First-principles data

CsK2Sb [Fm-3m], Ba on Cs's site, in the growth that favours it most by r2SCAN+rVV10 with HSE06 band edges (remark: further charges may be stable) → formation energy (charge +1, Fermi level at VBM) -0.10 eV
Ba2AgAuP2(0001) surface [P-6m2, hexagonal], top layer a half-occupied layer of Ba, then AgP and, on the other side, top layer a half-occupied layer of Ba, then AuP by r2SCAN+rVV10 → mean surface excess energy per unit area 1.05 J/m2, isotropic part of the mean tensile surface stress 0.6 N/m
Ti4CO5 [C2/m, monoclinic] by r2SCAN+U → first-neighbor distance r(Ti–O) 1.91 Å, first-neighbor distance r(Ti–C) 2.08 Å
Ga0.75Mo0.25P [F-43m], random alloy by r2SCAN meta-GGA → average sphere-integrated spin moment magnitude per Mo atom 0.57 μB
aluminium sulphide(0001) surface [R-3c, rhombohedral], top layer Al, then 3 S by r2SCAN meta-GGA → offset of the empty surface band minimum below the bulk CBM 0.46 eV, average surface stress (fxx + fyy)/2 (positive in tension) 0.1 N/m
AgTe3 [Im-3m], (211) surface, ending in half a plane of Te over AgTe by r2SCAN+rVV10 → E_vac − EF 4.81 eV
Ca2GaNbO6(110) surface [C2/m, monoclinic], top layer a half-occupied layer of Ga, then O, from the bulk band edges by r2SCAN meta-GGA → ionization potential 5.92 eV
Ba3HfF10 [Cmcm, orthorhombic], F self-interstitial by r2SCAN with HSE06 band edges → no-phonon line energy for electron trapping by the defect in charge state 0 7.31 eV, structural relaxation energy after a defect of charge 0 captures an electron 1.38 eV, average vibrational quantum for electron capture by a centre of charge 0 33 meV, Huang–Rhys factor S (lower bound, electron capture, q = 0) 41.6, classical electron capture barrier for charge state 0 6.36 eV, emission maximum assuming radiative electron capture by a center of charge 0 5.93 eV
6H-silicon carbide, H in an interstitial position by HSE06 hybrid DFT → (+1/−1) CTL above the VBM 1.80 eV, (+1/−1) CTL below the CBM 1.12 eV
Pd5ZnSe [P4/mmm, tetragonal], neutral Se vacancy defect, under selenium-rich conditions by r2SCAN meta-GGA → ΔEf 2.69 eV
LiBiO2 [Ibam, orthorhombic] by r2SCAN+rVV10 → calculated electronic band gap of a single layer 2.98 eV, calculated SOC-included band gap Eg of the monolayer 2.71 eV
half-Heusler ScNiSb(100) surface, top layer Ni, then ScSb, from the bulk band edges by r2SCAN meta-GGA → ionization potential 3.76 eV